formula; symmetry; system; functional; remark; result
ZrGa2; No. 191; -; PBEsol; doubtful; mean carrier speed at the Fermi energy 4.832 10⁵ m/s
Zn2PtAg; No. 123; -; WC; doubtful; mean carrier speed at the Fermi energy 9.924 10⁵ m/s
Mg2In; No. 139; -; OFR2; -; mean carrier speed at the Fermi energy 11.39 10⁵ m/s
MoAu; No. 67; on the lattice of NbAu; vdW-DF3-opt1; -; mean carrier speed at the Fermi energy 4.615 10⁵ m/s
Al2ScSn; No. 123; -; PBEsol; doubtful; mean carrier speed at the Fermi energy 5.866 10⁵ m/s
VCu; P4/mmm; -; WC; -; mean carrier speed at the Fermi energy 4.056 10⁵ m/s
Rh; No. 194; -2% biaxial strain in the (0001) plane; PBEsol; doubtful; mean carrier speed at the Fermi energy 4.455 10⁵ m/s
Ta2RhRu; No. 123; -; HSE06; doubtful; mean carrier speed at the Fermi energy 4.519 10⁵ m/s
La2CdSi; No. 47; -; MS-B86bl; doubtful; mean carrier speed at the Fermi energy 3.020 10⁵ m/s
SrLiCu2; No. 166; -; r²SCAN; -; "mean carrier speed at the Fermi energy 6.218 10⁵ m/s; direction-averaged Drude plasma frequency 4.606 eV; Drude ħω_p (ab-plane component) 5.061 eV; Drude plasma energy ħω_p along the c axis 3.525 eV; direction-averaged resistivity scaling figure of merit (ρ0λ) 17.49 10⁻¹⁶ Ω m²; in-plane ρλ product 15.06 10⁻¹⁶ Ω m²"
Sc2CuGa; P4/mmm; -; rev-vdW-DF2; doubtful; mean carrier speed at the Fermi energy 2.787 10⁵ m/s
CdSn; No. 221; -; HSE03; doubtful; mean carrier speed at the Fermi energy 13.58 10⁵ m/s
MgGa2; No. 191; -; HSE06; doubtful; mean carrier speed at the Fermi energy 15.49 10⁵ m/s
In3Sn; I4/mmm; -; optB88-vdW; -; mean carrier speed at the Fermi energy 10.85 10⁵ m/s
InYSn2; No. 123; -; SCAN; doubtful; mean carrier speed at the Fermi energy 7.816 10⁵ m/s
Y2InSi; No. 38; -; optB88-vdW; doubtful; mean carrier speed at the Fermi energy 3.257 10⁵ m/s
PtAg3; Pm-3m; +2% biaxial strain in the (111) plane; LDA (VWN); doubtful; mean carrier speed at the Fermi energy 8.800 10⁵ m/s
CaPtLi2; No. 123; on the lattice of CaPtAu2; r2SCAN+SOC; doubtful; mean carrier speed at the Fermi energy 5.104 10⁵ m/s
Ti2CS; R3m; -; LDA; -; mean carrier speed at the Fermi energy 3.292 10⁵ m/s
Ag2GeSn; P4/mmm; -; SCAN+rVV10; doubtful; mean carrier speed at the Fermi energy 10.71 10⁵ m/s
MgY2Rh; No. 123; -; OFR2; doubtful; mean carrier speed at the Fermi energy 3.637 10⁵ m/s
NbVPd2; No. 123; -; HSE06; doubtful; mean carrier speed at the Fermi energy 5.290 10⁵ m/s
MgWRh2; P4/mmm; +3% biaxial strain in the (100) plane; r2SCAN+SOC; doubtful; "mean carrier speed at the Fermi energy 5.023 10⁵ m/s; energy relative to the unstrained structure 25.02 meV per atom"
WAgGa2; No. 123; -; PBEsol; doubtful; mean carrier speed at the Fermi energy 6.225 10⁵ m/s